Computed values

a-SiO2 (4.1 OH/nm²), reaction O-H* + Hf(NMe2)4 → O-Hf(NMe2)3* + HNMe2 (Hf(NMe2)4 = tetrakis(dimethylamido)hafnium) at a full inhibitor layer of butylphosphonic acid (bound by BuPO3H2 + OH* → PC4H10O3* + H2O; 3.4 per nm²), less one molecule per cell,, 1.45 nm² periodic slab model
functional: r2SCAN+rVV10
remark: an unconfirmed saddle; one patch of a glass that a learned potential made; the slab has a lower form
Bader charge of the reacting O atom at the transition state: -1.60 e
Bader charge of the reacting H atom at the transition state: 0.44 e
Bader charge of the reacting Hf atom at the transition state: 2.52 e
Bader charge of the reacting N atom at the transition state: -1.17 e

a-HfO2 with 6.7 OH/nm², reaction O-H* + ZrCl4 → O-ZrCl3* + HCl (first ligand exchange), 1.19 nm² simulation cell
functional: r2SCAN+rVV10
remark: one patch of a glass that a learned potential made; the saddle may be that of another motion
Bader charge of the reacting O atom at the transition state: -1.23 e
Bader charge of the reacting H atom at the transition state: 0.35 e
Bader charge of the reacting Zr atom at the transition state: 2.48 e
Bader charge of the reacting Cl atom at the transition state: -0.36 e

a-TiO2 (4.1 OH/nm²), reaction O-H* + Ru(C6H6)(chd) → O-Ru(chd)(C6H6·H)* (Ru(C6H6)(chd) = (benzene)(1,3-cyclohexadiene)ruthenium), 1.46 nm² periodic slab model
functional: r2SCAN+rVV10
remark: one patch of a glass that a learned potential made
Bader charge of the reacting O atom at the transition state: -1.00 e
Bader charge of the reacting H atom at the transition state: 0.20 e
Bader charge of the reacting Ru atom at the transition state: 0.77 e
Bader charge of the reacting C atom at the transition state: -0.07 e

amorphous InGaZnO4 with 6.9 OH per nm², reaction O-H* + InCl3 → O-InCl2* + HCl (first ligand exchange), 1.16 nm² cell
functional: r2SCAN+rVV10
remark: one patch of a glass that a learned potential made; charges from the smooth valence density
Bader charge on the reacting O atom in the transition state: -1.22 e
Bader charge on the reacting H atom in the transition state: 0.35 e
Bader charge on the reacting In atom in the transition state: 1.74 e
Bader charge on the reacting Cl atom in the transition state: -0.36 e

a-Al2O3 (7.2 OH/nm²), reaction CHO2* + H* → H2 + CO2* at a full inhibitor layer of HCOOH (bound by HCOOH + OH* → CHO2* + H2O; 4.5 per nm²), 1.11 nm² periodic slab model
functional: r2SCAN+rVV10
remark: one patch of a glass that a learned potential made; the slab has a lower form
Bader charge of the reacting O atom at the transition state: -1.58 e
Bader charge of the reacting C atom at the transition state: 2.20 e

NH2/OH/NH-terminated amorphous Si2N2O (1.7, 3.4 and 3.4 groups/nm², respectively), reaction O-H* + Hf(NMe2)4 → O-Hf(NMe2)3* + HNMe2 (with further changes of bonds; Hf(NMe2)4 = tetrakis(dimethylamido)hafnium), 1.18 nm² periodic slab model
functional: r2SCAN+rVV10
remark: one patch of a glass that a learned potential made; the slab has a lower form
Bader charge of the reacting O atom at the transition state: -1.60 e
Bader charge of the reacting H atom at the transition state: 0.47 e
Bader charge of the reacting Hf atom at the transition state: 2.52 e
Bader charge of the reacting N atom at the transition state: -1.17 e

native copper oxide modeled as Cu2O(100) with 5.6 bridging OH nm⁻², reaction O-H* + HfCpCl3 → O-HfCl3* + CpH (HfCpCl3 = trichloro(cyclopentadienyl)hafnium), 1.43 nm² periodic slab model
functional: r2SCAN+rVV10
Bader charge of the reacting O atom at the transition state: -1.22 e
Bader charge of the reacting H atom at the transition state: 0.42 e
Bader charge of the reacting Hf atom at the transition state: 2.50 e

native oxide of tungsten, modeled as amorphous WO3 with 4.1 OH per nm², reaction O-[C4H13NSi]* + HfCl4 → O-HfCl3* + [C4H13NSi]Cl at a full inhibitor layer of bis(dimethylamino)dimethylsilane (bound by SiMe2(NMe2)2 + 2 H* → SiC4H13N* + C2H7N; 2.0 per nm²), less one molecule per cell,, 1.46 nm² periodic slab model
functional: r2SCAN+rVV10
remark: one patch of a glass that a learned potential made
Bader charge of the reacting O atom at the transition state: -1.25 e
Bader charge of the reacting Si atom at the transition state: 2.95 e
Bader charge of the reacting Hf atom at the transition state: 2.56 e
Bader charge of the reacting Cl atom at the transition state: -0.72 e